First-principles data

| Crystal | Symmetry | System | Functional | Result |
|---|---|---|---|---|
| Cd₄ZnSe₄Te | No. 8 | neutral tellurium self-interstitial, 30-atom simulation cell, with respect to the elemental phases | PBEsol | defect formation energy 1.81 eV |
| Sc2S2Te | Immm | (010) surface, 12.6 Å film | EV93 | ionization energy 5.07 eV |
| Mg2Sc3Pd3 | P63/mcm | neutral Pd-on-Mg antisite, 32-atom cell | r²SCAN | mean outward shift of the defect site's first shell of neighbours 0.008 Å; largest shift of a host atom 0.115 Å |
| Rh₃NiAl₄ | No. 123 | - | r²SCAN | density of states within about 0.4 eV of the Fermi level 0.346 states/eV per atom |